Calculations on AlSiSe (R-3m, rhombohedral) with r2SCAN+rVV10 yield a formation energy of -0.57 eV per atom. Calculations on Cd3Bi4Sb2 (P-1) with r2SCAN+rVV10 yield a formation energy of 0.07 eV per atom.